DFT results

When Au$_{7}$In$_{3}$Pd$_{2}$ [P4/mmm] is calculated with r2SCAN, the formation energy from the elements is -0.25 eV/atom.